compound	system	method	result
niobium cluster containing 4 atoms, supported on aluminum(111)	energetically best arrangement flat on the substrate	r²SCAN+rVV10	shortest intracluster Nb–Nb distance 2.31 Å; d_min(Al_surf) 2.61 Å; net spin magnetisation of the cluster by Hirshfeld partitioning 0.4 μ_B; cluster–support adhesion energy, E_adh (gas-phase cluster fixed in the adsorbed geometry as reference, positive for binding) 9.94 eV
a 6-atom Nb cluster on bare wurtzite ZnO(10-10)	lowest heaped or upright form	r²SCAN+rVV10	shortest intracluster Nb–Nb distance 2.32 Å; d_min(O_surf) 2.11 Å; net Bader charge of the cluster 2.85 e; net spin magnetisation of the cluster by Hirshfeld partitioning 0.2 μ_B; cluster–support adhesion energy, E_adh (gas-phase cluster fixed in the adsorbed geometry as reference, positive for binding) 9.57 eV